Simulation summary

formula; case; theory; remark; quadrupole coupling C_Q of ¹¹⁵In [MHz]
a-In-Zn-O (cation ratio In:Zn = 2:1); "In atom (bonded to 5 O; to 6 O without the defect; 2.36 Å from the defect) at an O vacancy (charge 0; the missing O was bonded to 4 In; nearest metals In at 1.4 Å, In at 2.0 Å, In at 2.4 Å, In at 2.8 Å and Zn at 3.7 Å)"; HSE06 on r²SCAN geometries; "such values missed their lab check, which had only other elements; a learned potential made the glass"; -136